[rev-vdW-DF2] CH2ICHO on Ru(0001) (remark: some starts fell apart, so it may be short-lived): C–I bond length in the adsorbate = 2.31 Å
[HSE06+rVV10 on r²SCAN+rVV10 geometries] one Ir adatom on freestanding monolayer h-BN with a ring vacancy of six atoms whose 6 edge atoms each bear one H (remark: not checked against measurements; the top is a crossing of two electronic states; a trap on the path costs more to leave; assumes that the spin changes freely; leaving the opening costs more; this method shows no barrier at that structure): ΔE‡ for passage through the sheet, relative to the landing site = -0.10 eV
[LC-ωPBE-D3(BJ)/SMD//B3LYP-D4 with no outer waters] the aqueous conversion of [Fe(C6H4N3)(H2O)5]⁺ (octahedral, quintet, ligand bound by 1 ring N) to [Fe(C6H4N3)(H2O)4]⁺ (trigonal bipyramidal, quintet, ligand bound by 1 ring N), balanced by liquid water; ligand, in any protonation state: benzotriazole (remark: not checked against measurements): Gibbs energy change under standard-state conditions at 25 °C = 1.5 kJ mol⁻¹
[r²SCAN+rVV10] a 3-atom Ru cluster on Si(100)-(2×1), with one OH and one H on each dimer, and every OH on the same side of the row, lowest form found, including any reaction with the surface (remark: an atom lies within the surface; it reacts with the surface, and a lower structure may well be missing): closest Ru···Ru contact within the cluster = 2.85 Å, minimum distance to surface Si atoms = 2.26 Å, net atomic charge summed over the cluster, Bader method = -2.98 e, ms of the cluster (Hirshfeld, net) = 0.0 μB, adhesion energy relative to the free cluster frozen in its supported geometry (positive = bound) = 12.98 eV
[r²SCAN+rVV10] hydroxylated monoclinic HfO2 (-111) facet with 2.3 terminal OH and 2.3 μ-OH groups per nm², Hf atom (in C7H11HfN; bonded to N and 5 C, and to 4 O of the surface) of the adsorbed product of the step O-H* + O-Hf(C5H5)(NMe2)2* → (O)2Hf(C5H5)(NMe2)* + HNMe2 (earlier: HfCp(NMe2)3 binds at O-H and loses NMe2 as HNMe2), adsorbate coverage of 0.76 per nm² (remark: the product may have lower forms): bond length d(Hf-N) = 2.27 Å, shortest Hf–C bond length = 2.50 Å, length of the longest hafnium–carbon bond = 2.56 Å, shortest Hf–O bond length to the surface = 1.93 Å, longest Hf–O bond length to the surface = 2.78 Å, vertical distance above the highest heavy atom of the adsorbate-free surface = 0.5 Å
[ωB97M-V//ωB97X-D3(BJ)] fragmentation of gaseous RuF2(OH)⁺ to RuF(OH)⁺ and a neutral F atom (remark: not checked against measurements; a ground state's spin is unsure): ΔE_diss(0 K) = 3.18 eV
[HSE06 on r²SCAN geometries] one excess Sn atom in hydrogenated a-SiCN at 39 at.% H, net charge 0, mean of the cells (remark: not checked against measurements; the glass is a bond-switching model; a lower path may be missing; an electronic state is unsure): energy barrier to migrate 10 Å from the most stable site = 2.78 eV
[r²SCAN] amorphous In-Ga oxide (In:Ga = 3:1), metal with a share of the trapped electrons at an O vacancy (charge 0) (remark: such values missed their lab check; a learned potential made the glass; some sites may ionize in a larger cell): mean abs(C_Q) of ⁷¹Ga for 9 sites with Ga as that atom = 16.1 MHz, absolute ⁷¹Ga C_Q (lowest of 9 sites where that metal is Ga) = 10.4 MHz, absolute ⁷¹Ga C_Q (highest of 9 sites where that metal is Ga) = 21.6 MHz, 1σ width of the distribution of ⁷¹Ga quadrupolar coupling magnitudes C_Q over 9 sites where that atom is gallium = 4.2 MHz
[HSE06 on r²SCAN geometries] amorphous InGaZnO4 (cooled at 270 K/ps), Zn atom (bonded to 4 O at 1.93 to 2.09 Å), defect-free, quenched sample 8 (remark: such values missed their lab check; a learned potential made the glass): C_Q(⁶⁷Zn) = 26.6 MHz
[transition-state theory on rev-vdW-DF2//r²SCAN+rVV10] amorphous WO3 slab with a surface OH density of 4.1 per nm², modeling the native oxide on tungsten, MoCl5 adsorbed on a full inhibitor layer of (dimethylamino)trimethylsilane (bound by SiMe3(NMe2) + H* → SiC3H9* + C2H7N; 2.7 per nm²), 1.46 nm² supercell, gas pressure 10 Pa (remark: not checked against measurements; one patch of a glass that a learned potential made; with estimated vibrations): log10 of the equilibrium fractional coverage by the intact molecule at 400 °C, ignoring reactions = -10.3
[LDA] wurtzite Zn0.67Mg0.33O with Hf on 4.17% of the cation sites and compensating vacancies on 4.17% of the cation sites, stress-free, one quasi-random Zn28Mg16Hf2O48 cell (remark: not checked against measurements): k_t² = 19.9 %
[rev-vdW-DF2] an adlayer of OH on Si-terminated NbSi2(10-12), 1.53 nm² cell (remark: not checked against measurements; lies above a mixture of thinner and denser layers in rev-vdW-DF2): ΔEf per adsorbate at 5.9 nm^-2 vs. H2O(g) and H2(g), mean = -1.10 eV
[ωB97M-V//PBE0-D3(BJ)] gas-phase reaction GaI3 + HF → GaFI2 + HI (remark: not checked against measurements; the saddle lies below the separated products; the barrier from the reactants' complex may be much higher): ΔH‡ (298 K), one step, relative to separated reactants = 34.5 kJ mol⁻¹, single-step Gibbs energy of the transition state relative to separated reactants at 298 K and 1 bar = 74 kJ mol⁻¹, single-step Gibbs energy of the transition state relative to separated reactants at 500 K and 1 bar = 101 kJ mol⁻¹, single-step Gibbs energy of the transition state relative to separated reactants at 700 K and 1 bar = 128 kJ mol⁻¹
[scalar-relativistic MP2] isolated Na⁰–Mo⁰ atom pair, head-on approach along the lowest potential curve found, at the stated c.m. energy (remark: not checked against measurements): minimum interatomic separation R_min in a collision at 10 eV = 1.567 Å, minimum interatomic separation R_min in a collision at 30 eV = 1.267 Å, minimum interatomic separation R_min in a collision at 100 eV = 0.957 Å, minimum interatomic separation R_min in a collision at 300 eV = 0.700 Å, minimum interatomic separation R_min in a collision at 1000 eV = 0.4889 Å, minimum interatomic separation R_min in a collision at 3000 eV = 0.3199 Å
[HSE06 on r²SCAN geometries] amorphous indium gallium zinc oxide with an atomic ratio of In:Ga:Zn = 1:3:2, Ga atom (bonded to 4 O at 1.80 to 1.86 Å) (the lower in coupling of 2 such), non-defective cell, melt-quench realization 4 (remark: such values missed their lab check; a learned potential made the glass): nuclear quadrupole coupling constant C_Q of ⁷¹Ga = -13.5 MHz
[ωB97X-D3(BJ)] gaseous ReO2Me⁺, doublet, cation of: methyldioxorhenium: ZPE = 1.141 eV, lowest harmonic vibrational wavenumber = 71 cm⁻¹, highest harmonic frequency = 3163 cm⁻¹